LDA run on perovskite SrTiO3:Hf (1 Hf_Ti per 4 f.u.), (111) film at -2% biaxial strain, space group P1, pseudocubic axes a ≤ b ≤ c, single domain at 0 K and fixed strain (remark: the same calculation in r2SCAN+rVV10 missed its lab check; for one orientation of the dopants; seems to include a switch that may be irreversible; the cell is polar, so this may be a frozen ferroelectric's response; r2SCAN+rVV10 missed a lab check of how strain shifts anatase's soft mode; omits the quantum motion that keeps real SrTiO3 non-polar) finished: out-of-plane ΔP at 1 MV/cm (softer polarity) = 18.31 μC/cm2, out-of-plane energy storage density at 1 MV/cm (softer polarity) = 4.19 J/cm³
HSE06 (partly with r2SCAN force constants) + T-matrix and Boltzmann transport run on Ge, substitutional arsenic (AsGe), defect charge +1, conc. 1E20 cm-3, temp. 300 K, relaxation-time approx., w/o free-carrier scattering (remark: the same calculation in r2SCAN missed its lab check on dopants that give free carriers) finished: vibrational frequency below which modes carry 50% of the phonon heat flux = 1.5 THz, phonon MFP at 50% thermal conductivity accumulation = 460 nm
r²SCAN run on amorphous In-Ga-Zn oxide (In:Ga:Zn = 1:3:6), Zn atom (with a share of the trapped electrons; neighbours O at 1.96, 1.98 and 2.03 Å; nearest metal Ga at 2.52 Å; 1.53 Å from the defect) at an O vacancy (charge 0; the missing O was bonded to 1 Ga and 3 Zn; nearest metals Zn at 1.5 Å, Ga at 1.5 Å, Zn at 2.0 Å, Zn at 2.3 Å and Zn at 3.4 Å) (remark: not checked against measurements; a learned potential made the glass; with the core hole its sign may differ) finished: Zn 1s binding energy shift in the initial-state approximation, relative to the Zn mean in the pristine film = 0.59 eV, initial-state Zn 1s core-level binding energy shift relative to the same atom in the defect-free structure = 0.85 eV
transition-state theory on optB88-vdW//r2SCAN+rVV10 run on amorphous Al2O3 with 7.2 OH per 100 Å² of surface, reaction O-H* + Mo(NMe2)4 → O-Mo(NMe2)3* + HNMe2 (Mo(NMe2)4 = tetrakis(dimethylamido)molybdenum) at a full inhibitor layer of (dimethylamino)trimethylsilane (bound by SiMe3(NMe2) + H* → SiC3H9* + C2H7N; 2.7 per nm²), 1.11 nm² supercell, gas pressure 10 Pa (remark: not checked against measurements; one patch of a glass that a learned potential made; the slab has a lower form; with estimated vibrations) finished: lg(r_net / s⁻¹) per site, competing pathways excluded, T = 150 °C = -24.2, lg(r_net / s⁻¹) per site, competing pathways excluded, T = 250 °C = -20.6, lg(r_net / s⁻¹) per site, competing pathways excluded, T = 350 °C = -18.1